We ran DFT (PBEsol) on ZnCuIr2 [P4mm, tetragonal] and found that its B_0 is 220 GPa.
When a Co-for-Ir substitution in IrRbTe2 [R-3m, rhombohedral] (site fraction 1/7) is calculated with PBEsol+DMFT, the largest lasting magnetic moment of any d shell in the paramagnetic regime is 0.043 μB and the max. d-shell μ_inst is 1.311 μB.
We ran HISS+SOC on the (100) surface of MgY2Ga2 [P4/mbm] (7.3 Å film) and found that its work function Φ is 3.29 eV.
When Ru2SrSiP [I4mm, tetragonal] is calculated with PET-MAD-S 1.6 (machine-learned potential), the volume per atom is 18.4 Å3/atom.
We ran WC on a neutral Li interstitial in LiVO2 [I41/amd] (32-atom cell) and found that its mean density of states in a window of roughly ±0.4 eV centred on E_F is 0.468 states/eV per atom, its M_tot per cell is 0.000 μB and its largest atomic spin magnetic moment is 1.602 μB.
When a Zn-for-Al substitution (6-fold site) in Al3Cu2 [P-3m1, trigonal] (site fraction 1/18) is calculated with r2SCAN meta-GGA, the mean density of states in a window of roughly ±0.4 eV centred on E_F is 0.231 states/eV per atom.
When neutral Te on the S site in Zn4SSeTe2 [I-4, tetragonal] (32-site supercell) is calculated with DFT (PBEsol), the calculated largest energy gap near the Fermi level is 1.292 eV and the calculated HOMO-LUMO energy gap ΔE_HL is 1.292 eV.
When CsRbLi2Se2 [P4mm] is calculated with DD-RSH-CAM+SOC, the calculated largest energy gap near the Fermi level is 4.009 eV and the calculated HOMO-LUMO energy gap ΔE_HL is 4.009 eV.
We ran r²SCAN+SOC on a (100)-oriented surface of Ga2PtIrBa [P4/nmm, tetragonal] (10.9 Å thick film) and found that its work function Φ is 3.43 eV.
We ran HSE06 hybrid DFT on a Cr-for-vanadium substitution in WV2 [Fd-3m, cubic] (site fraction 1/16) and found that its substitution energy is 1.31 eV.
We ran DFT-LDA on Bi substituting for Al in NbRu2Al [Fm-3m] (1 in 8) and found that its substitution energy is 3.63 eV.
We ran HLE16 on Mg7HgS2Te6 [Pm] and found that its electron effective mass is 0.29 m0.
When Na substituting for Pb in PbO2 [Pnma] (1 in 8) is calculated with DFT-LDA (remark: doubtful: it includes the strain energy of another functional's geometry), the substitution energy is 3.86 eV.
When NiSr2Si3 [Pmm2, orthorhombic] is calculated with rev-vdW-DF2, the mean density of states in a window of roughly ±0.4 eV centred on E_F is 0.425 states/eV per atom.
We ran r2SCAN meta-GGA on the (10-10) surface of BaZrO3 [R-3c] (6.8 Å film) and found that its ionization potential (IP) is 5.75 eV.
We ran r²SCAN+D3(BJ) on Be6SeS5 [P31m, trigonal] and found that its B_0 is 42 GPa.
We ran r2SCAN meta-GGA on AlCo2Zr [Pm-3m, cubic] and found that its lattice parameter along the a axis is 6.073 Å, its theoretical density is 7.000 g/cm³, its average nearest-neighbor distance is 2.581 Å and its mean Zr–neighbor distance (8 nearest neighbors) is 2.680 Å.
When a 2D form of GaInS2Se [Cmc2_1, orthorhombic] (3L) is calculated with HSE06+D3 (remark: doubtful: the cell may not be fully relaxed), the calculated lowest direct bandgap is 2.746 eV.
We ran DFT (PBEsol) on Zr2Si2TeSe [P4mm, tetragonal] (remark: doubtful) and found that its mean density of states in a window of roughly ±0.4 eV centred on E_F is 0.180 states/eV per atom.
We ran rVV10 on a 2D form of As2OS2 [P1, triclinic] (2L) and found that its ionization potential (IP) is 5.75 eV.
We ran r2SCAN meta-GGA on a (110)-oriented surface of ordered FrBr0.4I0.6 [C2/m, monoclinic] (5.1 Å thick film) and found that its electron affinity is 1.65 eV.
We ran r²SCAN+SOC on a neutral vacant Sn site (site 5 of 5) in Sn5Si2Ge7 [R3m, rhombohedral] (42-site supercell) (remark: doubtful: a label or description may not fit the structure that was computed) and found that its mean density of states in a window of roughly ±0.4 eV centred on E_F is 0.185 states/eV per atom.
When the (11-20) surface of In3GaP2Sb2 [R3m] (10.8 Å film) is calculated with r²SCAN+D3(BJ)-ATM, the calculated lowest direct bandgap is 1.129 eV.
We ran GAM on a neutral vacant In site (site 1 of 5) in GaIn5P4Sb2 [Cm, monoclinic] (36-atom host supercell, chemical potentials taken from the elemental phases) (remark: doubtful: it includes the strain energy of another functional's geometry) and found that its ΔE_f is 0.92 eV.
When Sn substituting for P in Ag3PSe4 [Pmn21] (1 in 4) is calculated with HSE06 hybrid DFT, the calculated largest energy gap near the Fermi level is 1.227 eV and the calculated HOMO-LUMO energy gap ΔE_HL is 0.000 eV.
We ran r2SCAN meta-GGA on Ga2Au3AgTi2 [P4mm, tetragonal] and found that its volume per atom is 16.9 Å3/atom.
When a (110)-oriented surface of Cu2MgSiS2Se2 [Fmm2, orthorhombic] (8.3 Å thick film) is calculated with N12-SX, the calculated lowest direct bandgap is 1.902 eV.
When Au5Ir [P-1, triclinic] is calculated with DFT (PBEsol), the b is 5.826 Å, the unit-cell parameter c is 6.390 Å, the theoretical density is 19.77 g/cm³, the average nearest-neighbor distance is 2.801 Å and the mean Ir–neighbor distance (12 nearest neighbors) is 2.832 Å.
We ran PBEsol+SOC on RuU2C2 [I4/mmm, tetragonal] and found that its mean density of states in a window of roughly ±0.2 eV centred on E_F is 1.953 states/eV per atom, its largest atomic spin magnetic moment is 0.077 μB and its highest atom-resolved orbital moment m_L in absolute value is 0.072 μB.
We ran rev-vdW-DF2 on the neutral H interstitial in PtHfGe [Pnma, orthorhombic] (24-site supercell) and found that its calculated HOMO-LUMO energy gap ΔE_HL is 0.000 eV.
When a (110)-oriented surface of NaPSe3 [C2/m, monoclinic] (12.0 Å thick film) is calculated with r2SCAN meta-GGA, the electron affinity is 4.09 eV.
We ran DFT-LDA on the neutral H interstitial in GaCuZrGe [P4/nmm, tetragonal] (32-site supercell) and found that its mean density of states in a window of roughly ±0.4 eV centred on E_F is 0.450 states/eV per atom.